Calculated properties

## Ru(dmbd)(CO)3* → Ru(CH3C(CH)C(CH2)CH3)(CO)3* + H* on Ru(0001) with 3.8 NH nm⁻² preadsorbed, 1.59 nm² cell, dmbd: 2,3-dimethylbutadiene
harmonic transition-state theory on r²SCAN+rVV10//rev-vdW-DF2 results
remark: the same calculation in rev-vdW-DF2 missed its lab check on clean surfaces' barriers; a ligand is bound by another atom than usual; DFT didn't follow the whole path; may be too fast, as any rise to the separated fragments isn't counted
base-10 logarithm of the forward reaction rate constant in s⁻¹ at 200 °C: 9.6
base-10 logarithm of the forward reaction rate constant in s⁻¹ at 300 °C: 10.4
base-10 logarithm of the forward reaction rate constant in s⁻¹ at 400 °C: 10.9

## isolated slab with 3 metal-atom layers built from bulk ferroelectric Pca21 HfO2 in the (111) orientation, polar axis: c, surface substitution: one O by 2 F, substitutions per face: 4, cell area: 45 Å²
r²SCAN+rVV10 results
remark: not checked against measurements
E_rel of the parent crystal (reference: bulk monoclinic P21/c): 44.8 meV per cation

## isolated slab with 8 metal-atom layers built from bulk ferroelectric Pca21 ZrO2 in the (011) orientation, polar axis along c, 3 H2O adsorbed on each surface and 1 H⁺ transferred from the positive to the negative surface per 38 Å² cell
r²SCAN+rVV10 results
remark: not checked against measurements; the bare film is only metastable
H2O adsorption energy per cell relative to the bare film (negative = favorable): -9.701 eV

## gas-phase dissociative electron attachment e⁻ + BMe2(SiMe3) → BMe(SiMe3) + CH3⁻
B2GP-PLYP-D3(BJ)//ωB97X-D3(BJ) results
remark: not checked against measurements
thermodynamic threshold energy at 0 K: 4.20 eV

## Mg (space group P63/mmc), cleavage on the (10-11) plane
DFT-r2SCAN results
remark: this method missed its lab check; leaves out plastic flow and lattice trapping
lowest mode-I Griffith critical stress intensity K_G among all crack-front directions: 0.292 MPa m^0.5
Griffith fracture toughness K_Ic (max. over crack front orientations): 0.302 MPa m^0.5

## exchange reaction SnH(CH3)3(g) + SiH4(g) → SnH2(CH3)2(g) + SiH3CH3(g)
ωB97M-V//ωB97X-D3(BJ) results
remark: not checked against measurements
enthalpy change of the reaction at 298 K: -17.5 kJ/mol
Gibbs free energy change for the reaction at 100 °C and 1 bar: -21.9 kJ/mol
Gibbs free energy change for the reaction at 200 °C and 1 bar: -23.4 kJ/mol
Gibbs free energy change for the reaction at 300 °C and 1 bar: -25.0 kJ/mol
Gibbs free energy change for the reaction at 400 °C and 1 bar: -26.7 kJ/mol

## amorphous In-Ga-Zn-O (In:Ga:Zn = 1:1:2), O atom (neighbours Ga at 1.86 Å (which has 4 O), Zn at 1.91 Å (4 O), In at 2.03 Å (5 O); 2.88 Å from the defect) at an O vacancy holding one H (charge -1; as H on metal; the missing O was bonded to 1 In, 1 Ga and 2 Zn; nearest metals In at 1.6 Å, Ga at 1.6 Å, Zn at 2.5 Å, Ga at 2.9 Å and Zn at 2.9 Å)
DFT-r2SCAN results
remark: such values missed their lab check; a learned potential made the glass; metals trap two of the electrons, and in HSE06 such forms are almost never as stable as charge +1
¹⁷O C_Q: 5.34 MHz
asymmetry parameter of the nuclear quadrupole interaction: 0.14

## clean InAs(110), etch step (*AsF)(*F)2InF → the surface without it + InF3(g) (InF3 leaving; once the site has reacted with 3 F2), in-plane supercell area: 1.57 nm2
r²SCAN+rVV10 results
remark: it's only for a move to another site; the saddle covers only part of the step; the saddle may be that of another motion
ZPE correction to E_a: -0.03 eV

## bare low-quartz SiO2(0001) closed by Si-O-Si bridges, band of the antisymmetric Si-O stretch of O bonded to two Si (one mode per cell) at the reacting site after the step SiMe3(NMe2) → SiMe3* + NMe2*, slab model with a cell area of 1.4 nm²
rev-vdW-DF2 results
remark: not checked against measurements; the product may have lower forms
IR intensity per cell with the field normal to the surface: 180 km/mol

## a-InGaO (In:Ga = 1:5), In atom (bonded to 5 O; to 6 O without the defect; 3.42 Å from the defect) at an O vacancy (charge 0; the missing O was bonded to 1 In and 2 Ga; nearest metals In at 1.4 Å, Ga at 1.5 Å, Ga at 2.5 Å, In at 3.4 Å and Ga at 3.6 Å)
LAK on r²SCAN geometries results
remark: such values missed their lab check, which had only other elements; a learned potential made the glass
¹¹⁵In nuclear quadrupole coupling constant (C_Q): 183 MHz

## initially bare anatase TiO2(001), after adsorbing 3.1 HF per nm², 1.28 nm² cell
rev-vdW-DF2//r²SCAN+rVV10 results
remark: a rebuilt layer, which a real surface needn't reach; the starting surface has a lower form
vacuum level shift relative to the unmodified surface, referenced to the electrostatic potential deep in the slab: 0.58 eV

## aqueous oxidation of the Si-Si bond of SiH(NH2)2-SiH3 (a cluster model of silicon-rich nitride) by HO2⁻, 1 M etchant, +3 explicit H2O, multi-step oxidation
DLPNO-CCSD(T)/CBS//B3LYP-D4 plus ωB97M-V/SMD solvation results
remark: this method missed its lab check; the change with temperature is unreliable; probably overstates the barrier, as another protonated group would leave first
log10 of the reaction rate per bond in 1/s from the Eyring equation at 80 °C with 1 M etchant: 6.7

## hexagonal ZnO (P63mc) with Bi substituting for 6.25% of the Zn atoms (2.6×10²¹ cm⁻³), ordered doping, neutral 3m-symmetry centers, lattice parameters constrained to those of the undoped r2SCAN crystal
DFT-r2SCAN results
remark: not checked against measurements
average bond length around Bi: 2.215 Å
smallest first-neighbour distance around bismuth: 2.194 Å
longest bond distance from Bi to its first coordination shell: 2.278 Å
Bi off-center displacement: 0.10 Å
avg. NN bond length of the replaced host atom (undoped): 1.973 Å

## rutile SnO2 (space group P42/mnm, #136), Sn-site Sb next to a missing Sn atom (SbSn–VSn), lowest-energy configuration for each charge state
DFT-r2SCAN results
remark: not checked against measurements
(3-/2-) level relative to the valence band maximum: 1.25 eV
pressure coefficient of the (-2/-3) transition level relative to the valence band maximum: 11 meV/GPa
pressure derivative of the (-2/-3) level depth below the conduction-band minimum: 43 meV/GPa

## gas-phase oxidative addition Rh(EtCp)(CO) + H2O → RhH(EtCp)(OH)(CO)
ωB97X-D3(BJ) results
q(Rh) (Hirshfeld, reactant 1): 0.21 e
r(O-H) for the reacting bond of reactant 2: 0.96 Å
Mayer bond order of the reacting O-H bond in the second reactant: 1.00
Hirshfeld partial charge on the O atom of the second reactant: -0.33 e

## TaN/o-Hf0.5Zr0.5O2/TaN stack in short circuit ((001)-oriented Pca2_1 film, Ta-terminated (111) electrodes), 8 cation layers thick, ordered alloy, rock-salt TaN strained to match the film, abrupt interfaces, single domain, polarization referenced to cubic fluorite, 1/2 extra O per outermost cation at the top interface, polarization pointing away from that interface
HSE06 band edges on the r²SCAN+rVV10 line-up results
remark: this method missed its lab check; an electrode reconstructed
E_C − E_F at the interface that the polarisation points away from: 1.13 eV
n-type SBH (polarization into the interface): 2.22 eV
E_F − E_V at the interface that the polarisation points away from: 4.66 eV
hole injection barrier at the electrode to which the polarization points: 3.57 eV

## low-density non-crystalline InGaZnO4 (mass density 4.75 g/cm³), O atom (bonded to 3 In and 1 Zn; to 1 In, 1 Ga and 1 Zn without the defect; 3.32 Å from the defect) at interstitial H (charge -1; as a hydroxyl; nearest metals Zn at 2.6 Å, Zn at 2.7 Å, In at 3.0 Å, Ga at 3.5 Å and In at 3.8 Å)
DFT-r2SCAN results
remark: such values missed their lab check; a learned potential made the glass; the structure isn't a minimum in HSE06; metals trap two of the electrons, and in HSE06 such forms are almost never as stable as charge +1; includes a lasting rearrangement of the glass
¹⁷O C_Q: 1.63 MHz
asymmetry parameter of the nuclear quadrupole interaction: 0.61

## Cl transfer to the surface (SiCl4* → SiCl3* + Cl*) on the Si-terminated (112) slab of tetragonal WSi2 with a preadsorbed O layer of 12.1 atoms nm⁻², periodic surface cell of 1.24 square nanometres
optB88-vdW//rev-vdW-DF2 results
remark: the same calculation in rev-vdW-DF2 missed its lab check on clean surfaces' barriers; the surface itself rearranges; the barrier may be too high, as the path starts above the reactants' lowest state; the layer rearranges into a higher form than its reference, and a lower one may exist; may include a further rebuilding of the surface; the barrier may be too low, as DFT didn't follow the whole path
barrier height from the adsorbed reactant to the transition state: 1.97 eV

## rutile GeO2 (space group P42/mnm), Ta on Ge's site, net spin 0 μB at charge +1 and 1 μB at charge 0
DFT-HSE06 results
remark: such barriers missed their lab check, and real ones can be far lower
classical thermal barrier for electron capture from the 1D configuration-coordinate model, starting charge state +1: 0.13 eV
Marcus barrier for electron capture in charge state +1: 0.13 eV

## Ge, substitutional Al next to F at an interstitial site (Al_Ge–F_i), at the measured lattice, charge 0, C1 but nearly Cs symmetry, local vibrational mode: the highest of 4, shared by the defect's Al and F
RPBE results
remark: the cell may be too small
vibrational wavenumber in the harmonic approximation using a cell with 64 sites and a single k point: 590 cm^-1

## B-Nb2O5, Ag at an interstitial site (Ag_i), growth conditions chosen to minimise the dopant's formation energy, Ag chemical potential 0 eV referenced to the element
r²SCAN with HSE06 band edges results
remark: a lower state may be missing; an unsure finite-size correction; not checked against measurements
formation energy at the VBM for charge state +5: -5.61 eV
formation energy at the VBM for charge state +4: -4.80 eV

## sapphire (Al2O3), Al-site Zn next to Al-site Zn (ZnAl–ZnAl), charge -1, spin 1/2, about C1 symmetry, nucleus: Al with 6 O at 1.86 to 1.97 Å, 1.86 Å from the atom with the most spin
DFT-HSE06 results
remark: HSE06, which gave the structure, may spread the hole too far; the isotropic part lacks core polarization
isotropic ²⁷Al HFCC: -13.0 MHz
²⁷Al anisotropic hyperfine constant b (A∥ = a + 2b): 0.68 MHz

## the reaction Cu(P(CH3)3)Cp(g) + 1/2 HCHO(g) → Cu(s) + CpH(g) + P(CH3)3(g) + 1/2 CO(g)
CCSD(T) with measured sublimation enthalpies results
enthalpy of reaction at 298 K: 0.25 eV

## Ga3AlP4 (space group P-43m), Re on Al's site, an ordered alloy
r²SCAN with HSE06 band edges results
remark: spin-orbit coupling matters here, and is left out; less sure for a partly filled d or f shell; a charge may not be stable
(+/2+) level relative to the valence band maximum: 0.14 eV
(+/2+) level's depth below the conduction band minimum: 2.14 eV